First-principles data

When neutral aqueous hydrolysis of SiH₂(GeH₃)–OH (a cluster mimicking SiGe) at the Si–O bond (extra explicit H2O: 3, medium: pure water, mechanism: associative) is calculated with ωB97M-V/SMD//B3LYP-D4 (remark: this method missed its lab check; in ωB97M-V/SMD it lies below a neighboring minimum, so is no barrier from that side), the Gibbs energy of the first transition state relative to the separated reactants (Si-O forms and 2 H transfers, 25 °C) is 91.4 kJ/mol and the Gibbs energy of the second transition state relative to the separated reactants (Si-O breaks and 2 H transfers, 25 °C) is 91.1 kJ/mol. We ran HSE06 on r2SCAN+rVV10 geometries on rock salt AlN with Li on 2.08% of the cation sites and Si on 4.17% of the cation sites (stress-free, one quasi-random Al45Si2LiN48 cell) (remark: not checked against measurements) and found that its highest filled level relative to the wurtzite phase's (aligned at the anions) is 0.10 eV and its lowest empty level relative to the wurtzite phase's (aligned at the anions) is 0.75 eV. We ran HSE06 on r2SCAN geometries on an O atom (bonded to 2 Ga and 1 Zn; 3.01 Å from the defect) at an O vacancy holding two H (charge +2; as one H on metal and a hydroxyl; the missing O was bonded to 1 In, 1 Ga and 1 Zn; nearest metals Zn at 1.9 Å, Ga at 2.1 Å, In at 2.9 Å, Ga at 3.3 Å and Ga at 3.3 Å) in a-InGaZnO (In:Ga:Zn = 1:2:1) (remark: such values missed their lab check; a learned potential made the glass) and found that its quadrupole coupling C_Q of ¹⁷O is 5.24 MHz. We ran PW6B95-D3(BJ)//ωB97X-D3(BJ) on the ligand redistribution Ta(CH₃O)₅(g) + Si₂H₆(g) → TaH(CH₃O)₄(g) + CH₃OSiH₂SiH₃(g) (remark: not checked against measurements; the saddle lies below the separated products) and found that its activation enthalpy at 298 K (from separated reactants, singlet path) is 20.9 kJ/mol.